O hopping along Sn(for Si⁰)-Si³⁺-CH2(for O) at a Si(001)/SiO2 interface, model A (entry 2: Si-Si 2.33 Å, Si-O-Si 124°) / PET-MAD (a learned potential) / energy change in the hop 1.63 eV / migration barrier 3.95 eV
oxygen on W(110), after 1 L of O2 at 350 K / kinetic Monte Carlo on PET-MAD (a learned potential) / oxygen coverage 0.32 ML
Σ9(114) grain boundary in Cu with substitutional S at the tight site / r2SCAN / segregation energy per defect -0.0714 eV / excess volume 0.883 Å
B-doped Mo Σ27(552) grain boundary (interstitial site 1) / PET-MAD (a learned potential) / segregation energy per defect -2.48 eV / boundary energy 0.889 J/m² / excess volume 0.327 Å
atomic oxygen on a -2% strained Nb(110) surface / PET-MAD (a learned potential) / O adsorption energy at 1/4 ML -5.74 eV / O adsorption energy from 1/4 to 1/2 ML -5.48 eV / O adsorption energy from 1/2 to 1 ML -4.98 eV / upright O vibration at 1/4 ML 486 cm⁻¹
interstitial B in an amorphous Ti0.50Si0.50 contact film on Si (site 1, coordinated to 2 Ti, sample 23) / PET-MAD (a learned potential, unrelaxed) / segregation energy from the bulk 0.427 eV
oxidative addition of the H3Sn–SnH3 bond to AlCl / OrbMol (a learned potential, on PBE0 structures) / insertion barrier 55.25 kJ/mol / reaction energy -13.71 kJ/mol / singlet-triplet gap of the attacker 100.79 kJ/mol
Σ19(331) grain boundary in Rh with substitutional Cl at the loose site / PET-MAD (a learned potential) / segregation energy per defect -2.00 eV / boundary energy -0.825 J/m² / excess volume 1.21 Å
Ge hopping along O-Si⁴⁺-O in amorphous SiO2, model E (around 32: Si-O-Si 120° and 133°) at +1.5% strain / HSE06 (VASP, on relaxed structures) / energy change in the hop 0.335 eV / migration barrier 2.11 eV
Sb-doped a-Ti0.50Si0.50/Si contact (sample 22, dopant on Si site 1 in the film, coordination 1 Ti + 4 Si) / PET-MAD (a learned potential, unrelaxed) / segregation energy from the bulk -0.455 eV
substitutional B on Si site 1 (2 Ge and 2 Si neighbors) in layer 4 of the a-Ti0.50(Si,Ge)0.50/Si0.5Ge0.5 interface (sample 14) / PET-MAD (a learned potential, unrelaxed) / segregation energy from the bulk -0.0387 eV
Si hopping along Si⁰-Si¹⁺-O at a Si(111)/SiO2 interface, model A (entry 18: Si-Si 2.39 Å, Si-O-Si 135°) at -3.0% strain / PET-MAD (a learned potential) / formation energy relative to the atom in crystalline Si 3.49 eV / migration barrier 0 eV
interstitial In in the amorphous film of an a-Ti0.50(Si,Ge)0.50/Si0.5Ge0.5 contact (site 2, 3 Ge and 4 Si neighbors, sample 15) / r2SCAN (VASP, relaxed, spin orbit: False) / segregation energy from the bulk -0.926 eV / shift of the electron barrier -0.204 eV / volume added by the dopant 9.22 Å³
sample 2 of the junction between Si0.5Ge0.5 and amorphous Ti0.62(Si,Ge)0.38 with Sb in place of Ge (atomic layer 1, site 2, first coordination shell: 1 Ti, 1 Ge, 2 Si) / PET-MAD (a learned potential, unrelaxed) / segregation energy from the bulk -0.742 eV
nitrogen diffusion pathway along Si²⁺–O–Si³⁺ bridge 24 (bond angle 152°) at the model B Si(001)–SiO2 interface / PET-MAD (a learned potential) / formation energy relative to the atom in crystalline Si 2.70 eV / migration barrier 0.0220 eV
Pb migration along Si⁰–Ge–O (Ge on the Si³⁺ site) at the Si(110)/SiO2 interface (model A, entry 1, Si–Si = 2.33 Å, ∠Si–O–Si = 125°) / PET-MAD (a learned potential) / formation energy relative to the atom in crystalline Si 2.56 eV / energy change in the hop -1.79 eV
the insertion of Al(CH3) into ClH2Si-Cl / CCSD(T) at the basis limit / binding energy of the complex 8.25 kJ/mol / insertion barrier 26.29 kJ/mol / reaction energy -180.31 kJ/mol
substitutional Al on Si site 1 (2 Ge and 2 Si neighbors) in layer 5 of the a-Ti0.33(Si,Ge)0.67/Si0.5Ge0.5 interface (sample 3) / r2SCAN (VASP, relaxed) / segregation energy from the bulk 0.011 eV / shift of the electron barrier 1.16 eV / volume added by the dopant 2.65 Å³
C in a void of the film (site 2, with no as neighbours) at a contact of amorphous Ti0.50(Si,Ge)0.50 on Si0.5Ge0.5, sample 21 / r2SCAN (VASP, relaxed) / segregation energy from the bulk -0.645 eV / shift of the electron barrier 0.074 eV / volume added by the dopant 5.63 Å³
Se impurity occupying Si site 1 in layer 3 of an amorphous Ti0.50(Si,Ge)0.50 contact to Si0.5Ge0.5 (2 Ge and 2 Si neighbors, wide sample 1) / r2SCAN (VASP, relaxed) / segregation energy from the bulk -0.855 eV / shift of the electron barrier -0.475 eV / volume added by the dopant 5.80 Å³
Σ5 twist (100) grain boundary in Mo, second form, with its roomy atom taken out, in a 2-fold cell / PET-MAD (a learned potential) / segregation energy per defect -0.227 eV / boundary energy 2.69 J/m² / excess volume 0.469 Å
Ge hopping along Si¹⁺-Se(for O)-Si⁴⁺ at a Si(110)/SiO2 interface, model A (across 28: Si-O-Si 150°) at +4.0% strain / r2SCAN (VASP, on a learned potential's structure, mesh: 2, spin orbit: False) / energy change in the hop -0.0853 eV / migration barrier 0.7 eV
substitutional P on Si site 1 of plane 3, with 4 Si nearest neighbors, in sample 3 of an amorphous Co0.50Si0.50 contact to Si / HSE06 (our DFT code, unrelaxed) / segregation energy from the bulk -0.631 eV / shift of the electron barrier -0.943 eV
C-doped Cu Σ13(510) GB (C_i at site 1 + C_Cu at the tight site) / PET-MAD (a learned potential) / segregation energy per defect -0.257 eV / boundary energy 0.677 J/m² / excess volume 0.558 Å
B jump along Ge-O-Si(IV), with Ge substituted for Si(III), across Si-O-Si linkage no. 19 (143°) in model A of the Si(110)–SiO2 interface at a strain of +4.4% / PET-MAD (a learned potential) / energy change in the hop -0.181 eV / migration barrier 0.78 eV
carbon jump along O–Si(IV)–NH, with the NH group replacing oxygen, at a thick interface between Si(001) and SiO2 at a strain of +6.0% (site 18 of model A, Si–O–Si angles of 136° and 129°) / HSE06 / formation energy relative to the atom in crystalline Si 3.95 eV / migration barrier 2.60 eV
oxidative addition of the H3Si–SnH3 bond to Al(SH) / OrbMol (a learned potential, on PBE0 structures) / insertion barrier 83.42 kJ/mol / reaction energy -38.32 kJ/mol / singlet-triplet gap of the attacker 131.48 kJ/mol
oxidative addition of the H3Si–SiH2OH bond to AlCl / CCSD(T) at the basis limit / insertion barrier 96.13 kJ/mol / reaction energy -61.36 kJ/mol / singlet-triplet gap of the attacker 290.86 kJ/mol
Si hopping along Si⁰-Ge(for Si³⁺)-CH2(for O) at a Si(110)/SiO2 interface, model G (entry 7: Si-Si 2.42 Å, Si-O-Si 128°) at +4.0% strain / PET-MAD (a learned potential) / formation energy relative to the atom in crystalline Si 2.27 eV / energy change in the hop 0.00403 eV
substitutional In on Si site 1 of plane 3, with 4 Si nearest neighbors, in sample 3 of an amorphous Ti0.33Si0.67 contact to Si / r2SCAN (VASP, relaxed) / segregation energy from the bulk -0.205 eV / shift of the electron barrier 0.459 eV / volume added by the dopant 5.36 Å³
a (10-15) grain boundary in Ru, second form, with C in hole 2 and its roomy atom taken out / PET-MAD (a learned potential) / segregation energy per defect -0.723 eV / boundary energy 2.07 J/m² / excess volume 0.713 Å
Ge hopping along Si⁰-C(for Si³⁺)-CH2(for O) at a Si(110)/SiO2 interface, model A (entry 62: Si-Si 2.34 Å, Si-O-Si 150°) at +1.4% strain / PET-MAD (a learned potential) / energy change in the hop -0.0707 eV / migration barrier 0.731 eV